DFT results

| Formula | Symmetry | Case | Method | Remark | Result | experimental value |
|---|---|---|---|---|---|---|
| Sc2YGaN4 | C2/m | on the lattice of Sc2InGaN4 | DFT (PBEsol) | doubtful | static εr 84.5 | - |
| MnNiPtAl | F-43m | - | DFT (PBEsol) | - | average volume per atom 13.1 Å³/atom | - |
| Ca3S2BrCl | Cm | - | DFT (PBEsol) | without LO-TO splitting | highest phonon wavenumber at q = 0 (without LO–TO splitting) 282 cm^-1 | - |
| Y3CuSnS7 | P6_3 | +3% (0001) biaxial strain | hybrid DFT (HSE06) | - | computed min. direct gap 2.866 eV | - |
| Te | P3121 | -1% uniaxial strain along [0001] | hybrid DFT (HSE06) | - | a-axis lattice constant 4.704 Å; cell length c 5.747 Å; mass per unit volume 5.772 g/cm^3; average nearest-neighbor distance ⟨dNN⟩ 2.789 Å; minimum first-shell coordination distance d_min of Te 2.789 Å; first-shell Te bond distance (max.) 2.789 Å | unstrained Te (hexagonal-rhombohedral, metallic, P3121): density 6.24 g/cm³; unstrained Te (trigonal, P3121): a = 4.457, c = 5.929 Å (300 K) |
| Nb2GaC | R-3m | - | WC | - | average volume per atom 14.4 Å³/atom | - |
| BaP4 | P2_1/c | - | SCAN0 | - | computed energy band gap 1.36 eV | - |
| indium bismuthide (InBi) | P4/nmm | - | vdW-DF3-opt1 | doubtful | mean magnitude of the group velocity on the Fermi surface 6.589 10⁵ m/s | - |
| SrCuH3 | Cmc2_1 | at p = 2.5 GPa | DFT (r2SCAN) | without LO-TO splitting | highest phonon wavenumber at q = 0 (without LO–TO splitting) 1608 cm^-1 | - |
| VFe5 | Cmmm | - | DFT (PBEsol) | - | E_form -0.04 eV/atom | - |
| Nb2CrMn | Fm-3m | -2% uniaxial strain parallel to [001] | hybrid DFT (HSE06) | without LO-TO splitting | highest phonon wavenumber at q = 0 (without LO–TO splitting) 297 cm^-1 | - |
| Sc6As3TeSe2 | C2/m | - | DFT (PBEsol) | - | minimum optical phonon frequency ω_min at the Γ point (imaginary modes negative) 86.23 cm^-1 | - |
| MgScZr2N | P4/mmm | - | optB88-vdW | - | density of states N(E) averaged over approximately EF ± 0.2 eV 0.482 states/eV per atom | - |
| PN2F5 | P1 | - | SevenNet-l3i5+D3(BJ) (machine-learned potential) | doubtful: it relaxed to a cell whose proportions differ from the given one's by over 8% | G_Hill 2.29 GPa; E_Hill 6.07 GPa; Poisson's ratio (Voigt–Reuss–Hill average) 0.323 | - |
| Cs4AuBr3 | Cmmm | - | rSCAN | - | computed energy band gap 3.63 eV | - |
| Ra3SrO4 | Cmmm | - | DFT (PBEsol) | - | minimum optical phonon frequency ω_min at the Γ point (imaginary modes negative) -96.18 cm^-1; average ε∞ 4.318; long-wavelength index of refraction (isotropic average) 2.078 | - |